DFT results

r²SCAN+rVV10 predicts that a substrate-free alpha-Al2O3 film (R-3c corundum) with (0001) orientation and 7 layers of cations (hkl referred to a 4.8×4.8×13.0 Å cell, p(2×2) surface cell, clean surfaces, 1 Ga substituting Al per 78 Å², dopants at the film centre) (remark: not checked against measurements) has a ⟨ECoN⟩ of Ga of 5.7, an average Ga bond length of 1.953 Å, a mean QTAIM charge of Ga of 1.98 e and a bond-vector change averaged over bonds far from the dopants of 0.00 Å.